Simulation summary

According to r²SCAN+rVV10, NbBr2F2 in Immm has a chain binding energy of 138 meV/Å.